Zn substituting for one Ni atom at a depth of 4.2 Å in Al/Ni-terminated NiAl(110)
functional: rev-vdW-DF2
remark: this method missed its lab check on pure metals
formation energy of substitutional Zn on the Ni site, referenced to solid Zn and ferromagnetic solid Ni: 1.53 eV

F on O's site in amorphous InGaZnO4 of low density (5.24 g/cm³), at an O site originally bonded to Ga at 1.82 Å, Zn at 1.90 Å, In at 2.11 Å, Fermi level at the conduction band minimum, against ½F2 and ½O2
functional: DD-PBE0
remark: a learned potential made the glass; not checked against measurements; one site in one model
energy required to form the defect in charge state +1: -0.06 eV
energy required to form the defect in charge state -1: -0.49 eV

titanium cluster (n = 4) on a monolayer MoS2 support, most stable configuration found, no reaction with the surface
functional: HSE06+D3(BJ)//r2SCAN+rVV10
remark: the same calculation in r2SCAN+rVV10 missed its lab check; rests on an intact structure that is metastable against reacting with the surface
energy per atom to break the cluster up completely into isolated adatoms on the surface: 0.90 eV
per-atom atomization energy of the supported cluster, to free atoms and the bare surface: 3.31 eV
fragmentation energy, N → 2 + 2 atoms, both fragments adsorbed: 1.85 eV

α-cristobalite SiO2(101) with 4.9 single silanols per nm², intact adsorbed AlHMe2, coverage 0.61 per nm²
functional: r2SCAN on r2SCAN+rVV10 geometries
ΔVL on adsorption with respect to the adsorbate-free substrate: 0.14 eV